Simulation summary

Formula & Space group & Case & Theory & Remark & Result \\
\hline
Hf$_3$Te$_2$(001)/aluminum niobate (001) & - & - & r2SCAN+rVV10 & - & shortest distance across 3.39 Å; interface dipole -0.0601 eV \\
nickel germanide (001)/platinum(100) & - & - & r2SCAN+rVV10 & - & work of separation 4.06 J/m²; shortest distance across 2.37 Å; contact potential -1.23 eV \\
molybdenum phosphide (10$\bar{1}$0)/ferroelectric orthorhombic zirconia(100) & - & - & r2SCAN+rVV10 & - & shortest distance across 1.65 Å; interface dipole 0.872 eV \\
vanadium(111)/rubidium hexachloroplatinate (111) & - & - & r2SCAN+rVV10 & this method failed a lab check: work of separation & work of separation 1.71 J/m² \\
I41/a ZrGeO4(001) on Pmc21 ScAlN2(010) [wurtzite (10-10)], fit 2 & - & - & r2SCAN+rVV10 with HSE06 band edges & - & valence offset (film less substrate) -2.32 eV; conduction offset (film less substrate) -0.712 eV \\
AlGaAs$_2$(001) covered by titanium digermanide & - & - & r2SCAN with HSE06 band edges & this method failed a lab check: a barrier's change between two contacts on one III–V crystal; this method failed a lab check: a barrier's change between two nitrides or other such compounds on Si or Ge & electron barrier 0.813 eV; hole barrier 0.926 eV \\
silver thiophosphate (100)/Ca$_4$Sb$_2$O(001) & - & - & r2SCAN+rVV10 & - & work of separation 0.790 J/m²; shortest distance across 2.65 Å; interface dipole -0.220 eV \\
Bi$_2$TeSe$_2$ bilayer & - & - & r2SCAN+rVV10 & - & normal stiffness 37.9 GPa/nm; shear stiffness 19.0 GPa/nm; gap between the layers' outermost nuclei 2.72 Å \\
film of gallium(III) selenide (010) on zinc selenide (110) & - & - & r2SCAN+rVV10 with HSE06 band edges & - & valence offset (film less substrate) -0.0774 eV; conduction offset (film less substrate) -0.363 eV \\
tin telluride (110)/BaSiN$_2$(010) & - & - & r2SCAN+rVV10 & - & work of separation 0.504 J/m²; shortest distance across 3.63 Å; interface dipole 2.13 eV \\
titanium trialuminide (101)/magnesium(0001), fit 3 & - & - & r2SCAN+rVV10 & - & work of separation 1.97 J/m²; shortest distance across 2.68 Å; contact potential 0.578 eV \\
F-43m NbFeSb(110) on Fd-3m Y2Ti2O7(110) & - & - & r2SCAN+rVV10 with HSE06 band edges & - & valence offset (film less substrate) 3.35 eV; conduction offset (film less substrate) 0.109 eV \\
Heusler ScCu2In & Fm-3m & - & DFT-r2SCAN & - & formation energy -0.36 eV per atom \\
O in Ni at 650 K & - & - & DFT-r2SCAN & - & free energy of segregation to grain boundaries -1.44 eV; segregation energy at the deepest site -1.78 eV; volume added per dissolved atom 12.3 Å³ \\
Ca$_3$PI$_3$ & I4$_1$32 & - & r2SCAN+rVV10 & - & density 3.83 g/cm³; energy above competing phases -19 meV/atom; cohesive energy 3.84 eV/atom \\
I4/mmm Pt2Si(101) on C2/c Y2SiO5(10-1) & - & - & r2SCAN+rVV10 & - & shortest distance across 1.74 Å; interface dipole 0.644 eV \\
LiTa$_3$O$_8$(110)/InGaAs$_2$(100) [zincblende (110)], fit 2 & - & - & r2SCAN+rVV10 & - & work of separation 0.588 J/m²; shortest distance across 1.94 Å; interface dipole 1.31 eV \\
P63/mmc TaS2(0001) on Fm-3m Ag(111) & - & - & r2SCAN+rVV10 & - & work of separation 1.29 J/m²; shortest distance across 2.60 Å; contact potential 1.67 eV \\
HfZr3 & P63/mmc & - & DFT-r2SCAN & - & shear modulus 46 GPa; Young's modulus 120 GPa \\
film of tricalcium tungstate (10$\bar{1}$) on copper tantalum telluride (110) & - & - & r2SCAN+rVV10 with HSE06 band edges & - & valence offset (film less substrate) -2.24 eV; conduction offset (film less substrate) 0.742 eV \\
Fm-3m Al(100) on Fm-3m SrS(100) & - & - & r2SCAN+rVV10 & this method failed a lab check: work of separation & work of separation 0.546 J/m² \\
CuScSeS & C2/m & partner: Ag(001), face: (1 0 0) & r2SCAN+rVV10 & - & work of adhesion to Ag(001) by r2SCAN+rVV10 1.11 J/m²; wetting ratio with Ag(001) by r2SCAN+rVV10 0.43; energy of the interface with Ag(001) by r2SCAN+rVV10 0.71 J/m² \\
zinc telluride (110)/aluminum niobate (110) & - & - & r2SCAN+rVV10 & - & work of separation 0.459 J/m²; shortest distance across 2.05 Å; interface dipole 0.253 eV \\
tetragonal germanium dioxide (101)/lead iodide (0001) [4H polytype] & - & - & r2SCAN+rVV10 & - & work of separation 0.186 J/m²; shortest distance across 3.37 Å; interface dipole 0.0484 eV \\
Os$_3$Ta/a-Al$_2$O$_3$ interface & - & - & DFT-r2SCAN & a learned potential made the glass; this method failed a lab check: effective work function on HfO₂ & effective work function 4.48 eV \\
zirconium trisulfide monolayer contacted by hafnium nitride (100) & - & - & r2SCAN+rVV10 with HSE06 band edges & the sheet didn't stay whole; this method failed a lab check: a barrier's change between two contacts, against spectra & electron barrier 0.0743 eV; hole barrier 1.95 eV \\
RbY(SeO$_3$)$_2$ & Pnma & - & r2SCAN+rVV10 & - & density 4.25 g/cm³; energy above competing phases -32 meV/atom; cohesive energy 4.75 eV/atom \\
aluminum niobate (001)/tungsten diselenide (0001) & - & - & r2SCAN+rVV10 & - & work of separation 0.303 J/m²; shortest distance across 3.19 Å; interface dipole 0.421 eV \\
In0.0625Ga0.9375Sb/In0.0625Al0.0625Ga0.875Sb on InAs(001) & - & - & HSE06+SOC & - & electron barrier from the first layer into the second 0.0566 eV; hole barrier from the first layer into the second 0.0285 eV; calculated first layer's gap 0.516 eV; calculated second layer's gap 0.601 eV \\
zinc-blende InAs & F-43m & - & DFT-r2SCAN & - & magnetic moment 0.00 μB per atom \\
NbIr(100)/ruthenium(0001), fit 3 & - & - & r2SCAN+rVV10 & - & work of separation 4.76 J/m²; shortest distance across 2.48 Å; contact potential -0.526 eV \\
silver(110)/CaIn$_2$P$_2$(10$\bar{1}$0) & - & - & r2SCAN+rVV10 & this method failed a lab check: work of separation & work of separation 0.936 J/m² \\